First-principles data

At the PBEsol level, C-site O in AuCTi3 [Pm-3m, #221] (1-in-8 replacement) (remark: doubtful) shows an energy of substitution of -3.8 eV.
At the HSE06 level, Al-site Ag (4-fold site) in brownmillerite dicalcium aluminate (1-in-8 replacement) (remark: doubtful: it includes the strain energy of another functional's geometry) shows an energy of substitution of 10.1 eV.
At the PET-OMat-S+D3(BJ) (machine-learned potential) level, Ge-site In (next to 1 Ge and 3 P) in AsGe3P2 [C2/m, #12] (1-in-18 replacement) shows an energy of substitution of 0.4 eV.
At the r2SCAN-L level, Ir-site Re in CuAu-type IrNb (1-in-16 replacement) (remark: doubtful: it includes the strain energy of another functional's geometry) shows an energy of substitution of 1.5 eV.
At the HSE06 level, Zn substituting for Na (site 2 of 2) in KNa2BiBr6 [R3] (1 in 6) shows an energy of substitution of 3.3 eV.
According to PBEsol, Mn substituting for Cu in Ti2Pt2NiCuAl2 [P-4m2] (1 in 4) has an energy of substitution of -0.1 eV.
At the r²SCAN level, Pt-site Ni in AlMo5PtRu [Pmm2, #25] (1-in-4 replacement) shows an energy of substitution of 0.7 eV.
According to PBEsol, Ca substituting for Mg in Rb2MgZn2Se4 [C2/m] (1 in 4) has an energy of substitution of -1.5 eV.
At the r2SCAN+rVV10 level, Zr substituting for Ti (site 2 of 3) in Ti5Al2N3 [R-3m] (1 in 20) shows an energy of substitution of 0.6 eV.
According to PBEsol, vanadium-site Mn (site 1 of 2) in CrGaO6V2 [R3, #146] (1-in-8 replacement) has an energy of substitution of 1.4 eV.
At the HSE06 level, Cu-site Pb in BaCuLaS3 [Pnma, #62] (1-in-8 replacement) (remark: doubtful: the cell isn't fully relaxed) shows an energy of substitution of 3.4 eV.
At the r²SCAN level, S-site I (site 1 of 2) in Ge4SSe3 [Pm, #6] (1-in-4 replacement) (remark: doubtful: it includes the strain energy of another functional's geometry) shows an energy of substitution of 1.4 eV.